Calculated properties

crystal & space group & case & method & remark & result \\
\hline
Si on Ru's site in a stack of amorphous HfO2 between Ru(0001) electrodes & - & in the electrode's outer plane at interface 1, at a site bonded to 1 Hf + 9 Ru, 10.5×10¹³ per cm² & r²SCAN & one site in one model; only its sign was checked against measurements & shift of the electron barrier (positive if the effective work function rises) -0.07 eV \\
amorphous InGaZnO_x (In/Ga/Zn molar ratio 3/1/2) & - & Ga atom (bonded to 4 O at 1.83 to 1.90 Å) (the lower in coupling of 2 such), quenched structure 7, no defects & HSE06 on r²SCAN geometries & such values missed their lab check; a learned potential made the glass & quadrupole coupling C_Q of ⁷¹Ga 13.3 MHz \\
gaseous CF3COMe⁺ & - & doublet, cation of: 1,1,1-trifluoroacetone & ωB97X-D3(BJ) & - & zero-point energy 1.619 eV \\
silanol-terminated SiO$_2$(101) in the α-cristobalite structure, α$_{OH}$ = 4.9 OH/nm² (single silanols only) & - & reaction O-HfBr3* + H2O → O-HfBr2(OH)* + HBr (co-reactant's ligand exchange; following O-H* + HfBr4 → O-HfBr3* + HBr; the grafted Hf is bonded to one O and one OH of the surface), 1.63 nm² surface cell & ωB97M-V//r²SCAN+rVV10 & r2SCAN+rVV10 missed its lab check on barriers & activation barrier (from the adsorbed state) 1.07 eV; transition-state energy (relative to the separated reactants) 0.06 eV; reverse barrier (from the adsorbed products) 0.06 eV; overall barrier (largest rise from any state to a later one, desorption included) 1.26 eV \\
NaCl-type zirconium monophosphide & - & geometry optimized at the r²SCAN level & LAK + Boltzmann transport with a constant mean free path & the same calculation in r2SCAN missed its lab check & ordinary weak-field Hall coefficient at 295 K (negative if electron-like) -1.87 ×10⁻¹⁰ m³/C \\
surface-fluorinated β-Ga$_2$O$_3$(010), 11.6 F nm⁻² & - & ligand transfer F* + Al(C2H5)3 → C2H5* + AlF(C2H5)2, which hands C2H5 to a top Ga atom (originally bonded to 3 F and 2 O), 1.37 nm² surface cell & RPBE//r²SCAN+rVV10 & not checked against measurements; a ligand has nearly transferred in the adsorbed state; the surface is metastable, as it has a lower form & adsorption energy before reaction (negative if bound) -1.12 eV \\
a-Si$_3$N$_4$ with 4.3 NH$_2$/nm² and 4.3 NH/nm² & - & reaction Mo(CO)6 → Mo(CO)5* + CO at a full inhibitor layer of 1,2,4-triazole (bound by triazole + NH2* → C2H2N3* + NH3; 3.4 per nm²), 1.16 nm² supercell & r²SCAN+rVV10 & one patch of a glass that a learned potential made; the slab has a lower form & reacting Mo-N distance at the transition state 3.04 Å; reacting Mo-C distance at the transition state 3.47 Å \\
Mo(CO)5 adsorbed on Mo(321) & - & - & optB88-vdW//rev-vdW-DF2 & the same calculation in rev-vdW-DF2 missed its lab check & formation energy (against Mo(s), CH4(g), H2O(g) and H2(g)) 4.28 eV \\
gas-phase reaction MoOCl4 + Si(OOH)(OSiH3)3 → MoO(OOSi(OSiH3)3)Cl3 + HCl & - & second reactant: a molecular model of a hydroperoxide; surface modeled: silica & transition-state theory with Eckart tunneling on PBE0-D3(BJ)//ωB97X-D3(BJ) & not checked against measurements & log10 of the rate constant in cm³ molecule⁻¹ s⁻¹ (100 °C, high-pressure limit) -17.6; log10 of the rate constant in cm³ molecule⁻¹ s⁻¹ (200 °C, high-pressure limit) -17.4; log10 of the rate constant in cm³ molecule⁻¹ s⁻¹ (300 °C, high-pressure limit) -17.3; log10 of the rate constant in cm³ molecule⁻¹ s⁻¹ (400 °C, high-pressure limit) -17.2 \\
Si(SH)$_2$⁺ → SH⁺ + Si(SH) (gas phase) & - & - & ωB97M-V//ωB97X-D3(BJ) & not checked against measurements & dissociation energy at 0 K 5.28 eV \\
M-phase (P21/c) Hf$_{0.5}$Zr$_{0.5}$O$_2$ (011) film with 8 layers of metal ions and vacuum on both sides & - & Hf and Zr ordered in alternating planes, 1 × (O → NH) per face per 38 Å² surface cell & one-shot HSE06 on r²SCAN+rVV10 orbitals and geometries & not checked against measurements; sensitive to the arrangement of H; the k-mesh can miss a band edge & ionisation energy (face with the higher vacuum level) 6.78 eV; ionisation energy (face with the lower vacuum level) 6.74 eV; electron affinity (face with the higher vacuum level) 1.61 eV; electron affinity (face with the lower vacuum level) 1.57 eV; computed band gap (counting any surface states) 5.2 eV \\
Al2O3 on cation-terminated In0.5Ga0.5As(001) & - & model's 3 O atoms bonded to two Al in the amorphous Al2O3 in a stack & PBEsol on HSE06 geometries & atoms' shifts narrowly missed their lab check; one small model of the interface; the alloy is an ordered stand-in & mean initial-state O 1s binding-energy shift (relative to the mean line inside the amorphous Al2O3) -0.75 eV; lowest initial-state O 1s binding-energy shift (relative to the mean line inside the amorphous Al2O3) -0.81 eV; highest initial-state O 1s binding-energy shift (relative to the mean line inside the amorphous Al2O3) -0.68 eV \\
gas-phase dissociative ionization e⁻ + SnMe4 → SnMe3 + CH3⁺ + 2 e⁻ & - & - & B2GP-PLYP-D3(BJ)//ωB97X-D3(BJ) & not checked against measurements & thermochemical threshold energy at 0 K 12.70 eV \\
amorphous Ga-Zn oxide (Ga:Zn = 2:1) & - & Ga atom (neighbours O at 1.82, 1.87 and 1.89 Å; H at 1.57 Å; nearest metal Ga at 2.85 Å; 1.57 Å from the defect) at an O vacancy holding one H (charge +1; as H on metal; the missing O was bonded to 2 Ga and 1 Zn; nearest metals Ga at 1.8 Å, Zn at 2.0 Å, Ga at 2.5 Å, Zn at 3.1 Å and Ga at 3.3 Å) & r²SCAN ΔSCF & not checked against measurements; a learned potential made the glass; without the cell's charged background, about 0.2 eV higher per unit of positive charge & core-level Ga 2p binding-energy shift (relative to its element's mean in the defect-free film) -0.08 eV \\
P-doped amorphous SiO2 (PSG) with eight Si atoms for every P atom (simulation cell Si$_{32}$P$_4$O$_{74}$) & - & reaction Si-O + HF → Si-F + H-O of one molecule with one Si-O bond, in the cleavage product of an individual 1.62 Å Si–O bond chosen for a low-lying transition state, target Si bearing 4 O, departing O shared by 2 Si, bridging angle 132° & r²SCAN+rVV10 & the glass is a bond-switching model & Bader charge of the attacked Si 3.28 e; Bader charge of the leaving O -1.45 e; Bader charge of the molecule's F -0.85 e; Bader charge of the transferred H 0.66 e \\
D022 Al$_3$Hf & - & tetragonal D0_22-ordered, space group I4/mmm (No. 139) & TASK & not checked against measurements & Fermi surface area summed over both spins 20.0 Å⁻²; mean Fermi velocity 8.41 ×10⁵ m/s; density of states at the Fermi level 0.269 states/(eV atom) \\
perovskite SrTiO3 with 4 Ba for Sr in 8 formula units & - & one quasi-random cell, (001) film clamped to the lattice of SrMoO3, space group Cc, pseudocubic axes a ≤ b & r²SCAN+rVV10 & not checked against measurements; for one orientation of the dopants; the cell is polar, so this may be a frozen ferroelectric's response; omits the quantum motion that keeps real SrTiO3 non-polar; includes local shifts around the defects & ionic polarization from formal charges 18.5 μC/cm² \\
HfBr4 adsorbed on bare RuO2(110) & - & coverage 0.85 per nm², intact & rev-vdW-DF2 & the same calculation in r2SCAN+rVV10 missed its lab check; partly dissociated, with a bond stretched by over 18%; at best metastable, as a reacted form is lower in r2SCAN+rVV10 & adsorption energy (negative if bound) -3.20 eV \\
gaseous Zn(allyl)Me & - & - & PBE0-D3(BJ) & - & dipole moment 0.99 D; HOMO energy -6.27 eV; computed HOMO-LUMO gap 5.86 eV; zero-point energy 274.8 kJ/mol; standard entropy at 298 K 372 J/(mol K); harmonic wavenumber of the strongest infrared band 1695 cm-1 \\
BaAg$_5$ & P6/mmm & - & TASK & not checked against measurements & Fermi surface area summed over both spins 20.5 Å⁻²; mean Fermi velocity 9.11 ×10⁵ m/s; density of states at the Fermi level 0.478 states/(eV atom) \\
diamond-cubic Ge & Fd-3m & C on Ge's site, neutral, 1e20 defects/cm³ & HSE06 (partly with r²SCAN force constants) + T-matrix and Boltzmann transport & the same calculation in r2SCAN missed its lab check & lattice thermal conductivity at 300 K (with only the defect's mass change) 57.0 W/(m K); lattice thermal conductivity at 300 K (with only the defect's force-constant change) 55.0 W/(m K) \\
removal of one neutral bromine atom from gaseous SiClBr$_2$I⁻ to leave SiClBrI⁻ & - & - & ωB97M-V//ωB97X-D3(BJ) & not checked against measurements & dissociation energy at 0 K 1.91 eV \\
a free-standing (112) film of 8 cation layers cut from tetragonal (P42/nmc) ZrO2 & - & indexed on a 3.6 × 3.6 × 5.2 Å cell, with 3 × (O replaced by 2 F) on each face per 37 Å² cell & LDA on r²SCAN+rVV10 geometries & not checked against measurements & energy of the crystal that it was cut from relative to the bulk monoclinic (P21/c) phase 54.7 meV per cation \\
free-standing (11-20) film of 8 cation layers cut from hexagonal (P-3m1) La2O3 & - & orientation given in the axes of a 3.9 × 3.9 × 6.1 Å cell, both faces clean & r²SCAN+rVV10 & not checked against measurements & polar displacement of the cations relative to the anions in the film's middle (in-plane magnitude) 0.031 Å; polar displacement of the cations relative to the anions in the film's middle (out-of-plane magnitude) 0.000 Å \\
(2×2)-O_fcc/Ir(111) at θ_O = 0.25 & - & C atom (in CH3; bonded to 3 H, and to Ir of the surface; one of 2 alike) of reacted InMe3 (split into CH3In (on Ir) and 2 × CH3 (on Ir)), at a coverage of 0.98/nm² & RPBE ΔSCF on r²SCAN+rVV10 geometries & not checked against measurements; other products may be lower & core-level C 1s binding-energy shift (relative to C bonded to 3 H and In in gaseous InMe3, after adding the adsorbate-free surface's work function) -0.95 eV \\
N_O defect in a-In-Ga-Zn-O with a cation ratio of In:Ga:Zn = 2:1:3 & - & averaged across sites & r²SCAN & a learned potential made the glass; not checked against measurements, and a related check on crystals missed; a single hole may be bound too weakly & effective correlation energy U 0.25 eV \\
ZnEt2 adsorbed on hydroxylated monoclinic HfO2(-111), with 2.3 terminal OH, 2.3 bridging OH and 2.3 H2O per nm² & - & non-dissociative adsorption, θ = 0.76 nm⁻² & RPBE-D3//r²SCAN+rVV10 & not checked against measurements & adsorption energy (negative if bound) -0.65 eV \\
gaseous TiF(NMe2)⁻ & - & doublet, anion of: (dimethylamido)fluorotitanium & ωB97X-D3(BJ) & - & Hirshfeld charge on the Ti atom -0.21 e; Hirshfeld charge on the F atom -0.37 e; Hirshfeld charge on the dimethylamido ligand -0.42 e; Hirshfeld spin population on the Ti atom 1.03; Hirshfeld spin population on the F atom 0.00; Hirshfeld spin population on the dimethylamido ligand -0.03 \\
an extra V atom in amorphous Ti37Al27C36 & - & relaxed from the largest voids, mean over sites & RPBE on r²SCAN geometries & not checked against measurements; a learned potential made the glass; the glass settled further at some sites & solution energy (against bulk V) 0.33 eV \\
TiCl4 adsorbed on bare Ni(111) & - & coverage 1.20 per nm², intact & r²SCAN+rVV10 & at best metastable, as a reacted form is lower in r2SCAN+rVV10 & net Bader charge on the adsorbate -0.67 e; work function change on adsorption -0.15 eV; magnitude of the adsorbate's Hirshfeld spin moment 0.01 μB \\
Rh(acac)(CO)2 adsorbed on Rh(111) precovered with 10.2 H per nm² & - & 1.57 nm² cell, acac: acetylacetonate & optB88-vdW//rev-vdW-DF2 & the same calculation in rev-vdW-DF2 missed its lab check on clean surfaces & adsorption energy (negative if bound) -2.96 eV; change in adsorption energy from the clean surface (positive if weaker) 0.31 eV \\
elemental silicon & Fd$\bar{3}$m & S_Si at the (111) extrinsic stacking fault, charge state 0 & PBEsol on rescaled r²SCAN geometries (VASP) & not checked against measurements & segregation energy (on the site nearest the fault plane, negative if bound) -0.070 eV; segregation energy (on the lowest site near the fault, negative if bound) -0.094 eV \\